Calculated properties

compound & symmetry & functional & field gradient Vzz (Nb) [×10²¹ V/m²] & field gradient's asymmetry (Nb) & quadrupole coupling size (Nb) [MHz] & highest NQR line (Nb) [MHz] \\
\hline
Ti₃NbIn₂ & #65 & r²SCAN & 4.50 & 0.61 & 34.8 & 5.62 \\